At the r²SCAN with HSE06 band edges level, a Zr<sub>5</sub>Si<sub>3</sub>/InAlP<sub>2</sub>(110) Schottky junction (remark: this method failed a lab check: a barrier's change between two contacts on one III–V crystal; this method failed a lab check: a barrier's change between two nitrides or other such compounds on Si or Ge) shows an n-type SBH of 0.92 eV and a p-type SBH of 1.32 eV.